Computed values

Q: What does LDA give for Si at the Ge position (next to 4 Ge and 4 Sn) in ordered Sn$_{0.6}$Ge$_{0.4}$ in Cm, #8 (8.33% Si)?
A: The density of states within about 0.4 eV of the Fermi energy is 0.416 states/eV per atom.

Q: What does r2SCAN give for Bi at the Cu position in chalcopyrite-type CuPN$_{2}$ (1 in 8) (remark: doubtful: two programs disagree under PBEsol)?
A: The substitution energy E$_{sub}$ is 6.58 eV.

Task: estimate the PBEsol result for a neutral In-on-Zr antisite defect in Zr$_{4}$Au$_{3}$In in P4/mmm, #123 (32-atom cell, from the pure elements).
Answer: formation energy 0.49 eV

Task: estimate the PBEsol result for Mo at the Cr position in CrAl$_{3}$ in I4/mmm, #139 (1 in 8).
Answer: density of states within about 0.4 eV of the Fermi energy 0.416 states/eV per atom, spin polarization P close to the Fermi level -1.34 %, total magnetization of the cell 0.867 μ_B and max. atomic spin moment m$_{s}$ 1.895 μ_B

Task: estimate the PET-OMAD-S (machine-learned potential) result for BaZnInGa$_{2}$ in Imm2, #44.
Answer: lowest optical phonon frequency at Γ (imaginary shown as negative) 62.01 1/cm

Q: What does PBEsol give for L21 MnRh$_{2}$Al?
A: The volume per atom is 13.2 Å³ per atom.

Q: What does r2SCAN-L give for SrAlGa$_{5}$ in P4mm, #99?
A: The density of states within about 0.4 eV of the Fermi energy is 0.297 states/eV per atom.

Q: What does r2SCAN give for a (1 0 0)-oriented TaAsTe surface in Immm, #71 (3.6 Å film)?
A: The average distance from each atom to its closest neighbor is 2.573 angstrom, the vertical distance between the film's topmost and bottommost nuclei is 3.116 angstrom and the shortest nearest-neighbor distance is 2.525 angstrom.

Task: estimate the HSE06 result for a (1 0 0)-oriented NpPd$_{2}$Ge$_{2}$ surface in I4/mmm, #139 (4.1 Å film).
Answer: electron work function 4.30 eV

Q: What does PBEsol give for Cs3Ag3AsP in R3m?
A: The bulk modulus B$_{0}$ is 23 GPa.

Q: What does RPA@PBEsol give for HfV$_{3}$N$_{4}$ in Pm$\bar{3}$m, #221 (remark: doubtful: it includes the strain energy of another functional's geometry)?
A: The ΔE$_{mix}$ vs. Fm$\bar{3}$m HfN and Fm$\bar{3}$m VN is 42.71 meV atom⁻¹.

Q: What does PBEsol give for a (1 0 0)-oriented BaMgAg surface in P4/nmm, #129 (9.4 Å film) (remark: doubtful)?
A: The density of states within about 0.2 eV of the Fermi energy is 0.668 states/eV per atom.

Task: estimate the AM05 result for a (10$\bar{1}$1)-oriented BaTa$_{2}$O$_{6}$ surface in P$\bar{3}$1m, #162 (10.7 Å film).
Answer: E$_{vac}$ − E$_{VBM}$ 6.64 eV

Q: What does HSE06 give for Cd substituting for Al (site 2 of 7) in Al7P3As4 in R3m (1 in 21)?
A: The theoretical largest eigenvalue gap in the neighborhood of the Fermi level is 1.935 eV and the theoretical HOMO-LUMO gap is 0.000 eV.

Q: What does PBEsol give for a (11$\bar{2}$0)-oriented CaAlSiH surface in P3m1, #156 (8.2 Å film)?
A: The E$_{vac}$ − E$_{VBM}$ is 4.16 eV.

Task: estimate the r2SCAN result for a (1 1 1)-oriented fcc Ni surface (6.0 Å film) (remark: doubtful: it includes the strain energy of another functional's geometry).
Answer: E$_{surf}$ 2.08 J/m2
Experimentally, Ni (Fm-3m) has a mean surface energy of 1.9 J/m².

Q: What does vdW-DF-C09 give for a neutral P-on-Li antisite in LiFePO4 in Cmcm (28-atom cell)?
A: The total magnetization of the cell is 16 μ_B and the max. atomic spin moment m$_{s}$ is 3.604 μ_B.

Q: What does HSE06 give for a (10-10) film of PbSnS2 (about 8 Å thick ({211} on the underlying cubic axes), with Zn for the outermost Pb)?
A: The theoretical band gap is 0.98 eV.

Task: estimate the HSE06 result for a (1 0 0)-oriented Zr$_{2}$Al$_{3}$ surface in Fdd2, #43 (7.2 Å film).
Answer: electron work function 3.84 eV

Q: What does PBEsol give for a neutral Sc-on-Sn antisite defect (site 2 of 2) in ScCoSn$_{4}$ in Fmmm, #69 (24-atom cell)?
A: The density of states within about 0.4 eV of the Fermi energy is 0.556 states/eV per atom.

Task: estimate the HSE06 result for the (112̄0) facet of Sr₂AuN in R3̄m, no. 166 (3.8 Å thin film).
Answer: theoretical lowest direct band-gap energy E$_{dir}$ 1.416 eV

Task: estimate the HSE03+SOC result for Ag substituting for Ti (site 2 of 3) in Ti3WAl2C2 in P3m1 (1 in 12).
Answer: density of states within about 0.4 eV of the Fermi energy 0.347 states/eV per atom

Q: What does LDA give for a (0 0 1)-oriented RhCo surface in P2/m, #10 (6.3 Å film) (remark: doubtful: it includes the strain energy of another functional's geometry)?
A: The E$_{surf}$ is 2.74 J/m2.

Q: What does HSE06 give for La$_{2}$Ni$_{3}$PtSi$_{4}$ in P$\bar{4}$m2, #115?
A: The density of states within about 0.4 eV of the Fermi energy is 0.418 states/eV per atom.

Q: What does r2SCAN give for Ca$_{2}$Pd$_{4}$AgSb$_{3}$ in P$\bar{4}$m2, #115?
A: The density of states within about 0.4 eV of the Fermi energy is 0.421 states/eV per atom.

Task: estimate the PBEsol result for a (100) thin film of InAlO$_{3}$ (about 10 Å thick (on the ordered crystal's own axes), with Se for the outermost O).
Answer: average distance from each atom to its closest neighbor 1.985 angstrom, thickness excluding van der Waals radii 11.35 angstrom and d$_{NN}$ between a substituted site and the rest of the film 2.500 angstrom

Q: What does TM give for Bi substituting for Sn in BeAg₂SnSe₄ in I4̄2m, no. 121 (substituted fraction x = 1/4)?
A: The theoretical HOMO-LUMO gap is 0.000 eV.

Q: What does vdW-DF-cx give for a (10$\bar{1}$0)-oriented Mg$_{3}$Ag$_{2}$Ga$_{4}$Al$_{2}$ surface in P$\bar{3}$m1, #164 (7.6 Å film)?
A: The density of states within about 0.2 eV of the Fermi energy is 0.387 states/eV per atom.

Q: What does HSE06 give for Sn at the Ga position in LiAgGa$_{2}$S$_{4}$ in I$\bar{4}$2m, #121 (1 in 8)?
A: The theoretical largest eigenvalue gap in the neighborhood of the Fermi level is 1.206 eV and the theoretical HOMO-LUMO gap is 0.000 eV.

Task: estimate the HSE06 result for a (1 1 0)-oriented GaO surface in Imm2, #44 (11.5 Å film) (remark: doubtful).
Answer: electron work function 5.12 eV

Task: estimate the r2SCAN+rVV10 result for LaCe3Pt16In4 in P-43m.
Answer: volume per atom 18.4 Å³ per atom

Task: estimate the r2SCAN+D3(BJ)+SOC result for the (10-10) surface of Pd6Cu2Ge in P-62m (12.5 Å film) (remark: doubtful: it includes the strain energy of another functional's geometry).
Answer: E$_{surf}$ 1.96 J/m2